Compound  Space group  Method  Remark  B0 [GPa]
Sc6RuSe2  No. 189  SevenNet-0 (machine-learned potential)  -  81
Ta3Nb2CN4  No. 156  PET-OMat-S (machine-learned potential)  -  321
LaCoRhPt3  No. 74  r²SCAN  not the ground state  167
PbCd2SeTe2  No. 156  SevenNet-0 (machine-learned potential)  -  32